Within LDA, a two-dimensional crystal of ordered GeTe0.625Se0.375 is found to have an E_f of 0.02 eV/atom. The (001) surface plane of Ta2Mo (Fmmm) (20.4 Å film) was studied in PBEsol (remark: doubtful: it includes the strain energy of another functional's geometry), where its E_surf equals 2.76 J/m^2. Within PET-MAD-S 1.6 (machine-learned potential), the (11-20) surface plane of ordered In0.5Ga0.5N (P3m1) (10.1 Å film) is found to have an E_surf of 1.39 J/m^2. Pt2CdIn3Zn2 (I4mm) was studied in PBEsol, where its ρ equals 11.34 g/cm3, its average nearest-neighbor distance equals 2.783 Å, its lattice constant a equals 5.053 Å, its c lattice constant equals 11.22 Å, its mean Cd–neighbor distance (10 nearest neighbors) equals 2.864 Å and its mean In–neighbor distance (10 nearest neighbors) equals 2.876 Å.